Simulation summary

We ran DFT-PBEsol on the iron cobalt hafnium silicide FeCoHfSi2 in I-4m2, #119 and found that its unit-cell parameter a is 3.751 angstrom and its unit-cell edge length c is 9.317 angstrom. We ran DFT (r2SCAN) on the Ir-Al compound Ir5Al in Cmmm, #65 and found that its unit-cell parameter a is 3.842 angstrom, its b-axis lattice constant is 11.61 angstrom and its unit-cell edge length c is 3.799 angstrom. When Ir(Co) in Co-Fe-Al compound Co2FeAl in Fm-3m, #225 (substituted fraction x = 1/16) is calculated with DFT (r2SCAN), the unit-cell parameter a is 5.688 angstrom, the average distance from the dopant site to its 8 nearest neighbors is 2.517 angstrom and the relative change in volume per atom is 1.576 %. We ran hybrid DFT (HSE06) on Ta(Nb) (site 2 of 2) in Nb2GeO6 in Cc, #9 (substituted fraction x = 1/8) and found that its unit-cell parameter a is 16.85 angstrom, its b-axis lattice constant is 4.864 angstrom, its unit-cell edge length c is 5.574 angstrom, its average distance from the dopant site to its 6 nearest neighbors is 2.001 angstrom and its relative change in volume per atom is 0.035 %. We ran DFT (r2SCAN) on the V-Mo compound VMo2 in I4/mmm, #139 and found that its unit-cell parameter a is 3.091 angstrom and its unit-cell edge length c is 9.270 angstrom. We ran DFT (r2SCAN) on Hf(Ti) (site 3 of 5) in titanium vanadium aluminum nitride Ti5V3Al2N6 in P3m1, #156 (with 20% hafnium) and found that its unit-cell parameter a is 2.984 angstrom, its unit-cell edge length c is 23.12 angstrom, its average distance from the dopant site to its 3 nearest neighbors is 2.212 angstrom and its relative change in volume per atom is 2.693 %. When the strontium magnesium iridium antimonide Sr2MgIr3Sb4 in P-4m2, #115 is calculated with DFT (r2SCAN), the unit-cell parameter a is 4.597 angstrom and the unit-cell edge length c is 10.94 angstrom. When Br(O) (5-fold site) in lanthanum ferrite in Pnma, #62 (substituted fraction x = 1/24) is calculated with DFT-PBEsol, the unit-cell parameter a is 5.465 angstrom, the b-axis lattice constant is 7.847 angstrom, the unit-cell edge length c is 5.500 angstrom, the average distance from the dopant site to its 2 nearest neighbors is 2.288 angstrom and the relative change in volume per atom is 5.989 %.